Calculated properties

Calculations on monoclinic ordered Sn₀.₁₂₅Ge₀.₈₇₅Se (space group Cm) with r2SCAN+rVV10 yield a mean distance from Sn to its 3 nearest neighbours of 2.762 Å and a mean distance from Ge to its 3 nearest neighbours of 2.564 Å.

Calculations on monoclinic Eu₂Ca₄Sn₅Pb₃ (space group C2) with DFT-PBEsol yield a mean distance from Sn to its 3 nearest neighbours of 2.986 Å and a mean distance from Pb to its 3 nearest neighbours of 2.992 Å.

With DFT-PBEsol, we obtain for monoclinic Ba₃Zn₂Sn₄ (space group C2/m) a mean distance from Sn to its 3 nearest neighbours of 2.751 Å.

Calculations on K2PbSnGeSe4 (space group Cm) with DFT-HSE06 yield a mean distance from Sn to its 3 nearest neighbours of 2.738 Å and a mean distance from Ge to its 3 nearest neighbours of 2.577 Å.

Calculations on monoclinic Sr₃Au₂Sn₂Pb₂ (space group Cm) with DFT-PBEsol yield a mean distance from Sn to its 3 nearest neighbours of 2.855 Å and a mean distance from Pb to its 3 nearest neighbours of 2.935 Å.